Simulation summary

magnesium oxide, O_i, charge -2, Td symmetry, atom: the defect's O, with 4 Mg as neighbours | r2SCAN | Einstein wavenumber ν̃_E in the stiffest direction with the remaining atoms held fixed 687 1/cm | ν̃_E (intermediate-stiffness axis, all other atoms fixed) 686 1/cm | Einstein wavenumber along the softest principal axis (all other atoms fixed) 683 1/cm